Compound	Space group	System	Method	Remark	Result
Sr2TiSnO6	Fm-3m	+1% biaxial strain in the (001) plane	rigid-ion Morse (force field)	-	strain energy 2.174 meV/atom; average in-plane stress (tensile positive) 2.685 GPa
cubic ZrSn3C4 (zirconium tin carbide)	P-43m	-	DFT-LDA	-	calculated Eg^dir 2.062 eV
Sr2HfSnO6	Fm-3m	-	HSE06@PBE	-	calculated Eg^dir 5.853 eV
rhombohedral CdHgSeTe	R3m	-	revTPSS	doubtful: it includes the strain energy of another functional's geometry	ΔHf -0.28 eV atom⁻¹
monoclinic In5ScN6 (indium scandium nitride)	Cm	-	PET-MAD-S 1.6 (machine-learned potential)	-	K0 136 GPa
trigonal C2Ge5Pb	P3m1	-	GFN1-xTB (tight binding)	-	lowest optical-branch frequency at the BZ center (negative for an imaginary mode) 13.12 1/cm
HfW2TiSi4	Pm	-0.5% biaxial strain in the (001) plane	DFT (PBEsol)	-	DOS near EF (about ±0.2 eV) 0.361 states/eV per atom; strain energy 0.920 meV/atom; average in-plane stress (tensile positive) -1.683 GPa
tetragonal HfTiO4 (hafnium titanium oxide)	P-4m2	-	DFT (PBE)	without LO-TO splitting	top zone-centre optical mode 676 1/cm
trigonal InScAlN3 (indium scandium aluminum nitride)	P3m1	-	DFT (PBEsol)	-	ΔHf -1.01 eV atom⁻¹
B11 CuTi	-	at 15 GPa	DFT (PBEsol)	-	volumetric strain -8.236 %
orthorhombic Sr3Mg2Eu2P6 (strontium magnesium europium phosphide)	Pbam	-	PBE+U	-	volume per atom 26.2 Å3/atom
tetragonal Re2FeB2 (rhenium iron boride)	P4/mbm	-	r2SCAN meta-GGA	-	ΔHf -0.14 eV atom⁻¹
BaSrNb2O6	P4/mmm	-	DFT (PBEsol)	-	volume per atom 13.3 Å3/atom
tetragonal Ta2CoCu intermetallic	P4/mmm	-	PET-OMat-S (machine-learned potential)	-	shear modulus (VRH average) 40.12 GPa; modulus of elasticity (Hill average) 112.4 GPa; elastic constant C11 265.4 GPa; elastic constant C12 158.1 GPa; elastic constant C13 149.7 GPa; elastic constant C33 256.3 GPa
In2GaAlSe6	Cm	-	PBE+D3	-	harmonic mean of the directional hole effective masses 0.931 mₑ
orthorhombic ZrHfO4 (zirconium hafnium oxide)	Cmmm	-	DFT (PBE)	-	calculated density 7.166 g/cm^3; ⟨dNN⟩ 2.100 Å; lattice parameter along the a axis 6.896 Å; length of lattice vector b 6.911 Å; c 3.245 Å; Hf-site bond length averaged over the 6 nearest neighbours 2.099 Å
monoclinic AsCo6P	C2	-	PET-OMat-S (machine-learned potential)	-	lowest optical-branch frequency at the BZ center (negative for an imaginary mode) 75.01 1/cm
monoclinic CoGePtSi	Pm	-	MACE-MPA-0 (machine-learned potential)	without LO-TO splitting	top zone-centre optical mode 360 1/cm
InGa5P5As	P3m1	+2% uniaxial strain along [0001]	DFT (PBE)	-	volume per atom 22.5 Å3/atom
monoclinic B4GaP5	Cm	-	DFT (PBEsol)	-	lattice parameter along the a axis 11.00 Å; length of lattice vector b 3.301 Å; c 8.165 Å; calculated density 3.428 g/cm^3; ⟨dNN⟩ 1.997 Å; lattice angle β of the conventional cell 118.9 °
trigonal MoS3SeTi	P3m1	-	DFT (PBE)	doubtful	DOS near EF (about ±0.2 eV) 0.268 states/eV per atom
orthorhombic GeO4Si	Cmmm	-2.4% uniaxial strain along [001]	DFT (PBEsol)	-	longest center-to-vertex distance in the Ge coordination polyhedron 1.942 Å; mean ε_trans 0.795 %
trigonal HfS5SeZr2	P3m1	+6.75% shear strain between [1-100] and [11-20]	PBE+D3(BJ)	-	strain energy 17.31 meV/atom; σ_shear 3.673 GPa
rhombohedral AlGaInS6Sc	R3	-	SevenNet-0 (machine-learned potential)	-	lowest optical-branch frequency at the BZ center (negative for an imaginary mode) 64.46 1/cm